Computed values

With r²SCAN+rVV10, we obtain for a sheet of VSe2 (R3m) (2 layers) (remark: doubtful) an ionization potential (IP) of 5.54 eV.

With DFT-PBEsol, we obtain for the (100) surface of LaS2 (Pnma) (4.0 Å film) an ionization potential (IP) of 6.03 eV.

Calculations on K2W2O7 (010) (P21/c, no. 14) (6.9 Å thick layer) with HSE12s yield an ionization potential (IP) of 6.70 eV.

With r²SCAN+D3(BJ)-ATM, we obtain for CdIn4Sb4S (11-20) (R3m, no. 160) (4.5 Å thick layer) an ionization potential (IP) of 5.09 eV.

With sX-LDA, we obtain for a sheet of Pd3V2S8 (P-3m1, no. 164) (3 layers thick) an ionization potential (IP) of 7.44 eV.

Calculations on InAlO3 (100) (Pnma, no. 62) (10.5 Å thick layer) with HISS+SOC yield an ionization potential (IP) of 8.33 eV.

Calculations on a sheet of Sn3S4Se2 (R3, no. 146) (2 layers thick) with HISS (remark: doubtful) yield an ionization potential (IP) of 7.02 eV.

With HISS, we obtain for the (10-11) surface of BaV2F6 (P-31m) (14.3 Å film) (remark: not the ground state) an ionization potential (IP) of 4.89 eV.